First-principles data

Crystal; Symmetry; Method; Remark; Heat of formation [eV per atom]
GaNiPdPt; P4/nmm, tetragonal; mBEEF; doubtful: it includes the strain energy of another functional's geometry; -0.48
ScSe3Si; P-31m, trigonal; rVV10; -; -1.02
Al2MgO6Zr; P-3m1, trigonal; vdW-DF-C09; doubtful: it includes the strain energy of another functional's geometry; -3.22
HgPb3S6Sn2; C2/m, monoclinic; GGA-PBEsol; -; -0.44
cubic MgMn2O4; -; OFR2; doubtful: it includes the strain energy of another functional's geometry; -2.05
Mg2GdLi; I4/mmm; GGA-PBEsol; -; 0.01
Ge2Hg2S3Te; Cm, monoclinic; GAM; doubtful: it includes the strain energy of another functional's geometry; 0.12
AgAs2CuN4; I-4, tetragonal; MACE-MPA-0 (machine-learned potential); -; 0.49
Cd3Hg3Se5Te; C2/m; MS1; doubtful: it includes the strain energy of another functional's geometry; -0.22
Ge3Zr; Cmcm, orthorhombic; r²SCAN; -; -0.37
Zr2HfS2Se4; P3m1; rev-vdW-DF2; -; -1.48
BRh6Sc2; Fm-3m, cubic; GGA-PBEsol; -; -0.76
Cu2HgS2Se2Sn; Ama2, orthorhombic; r²SCAN; -; -0.34
Hf2S8SnZr; P2/m, monoclinic; r²SCAN+rVV10; -; -1.51
C4Pb7Si; P3m1, trigonal; SCAN+rVV10; -; 0.85
Cu2BiAlSe4; I-42m; GGA-PBEsol; -; -0.36